Calculated properties

PbRuTeO6 (space group P312), at 2.5 GPa; DFT-HSE06; volumetric change: -2.501 %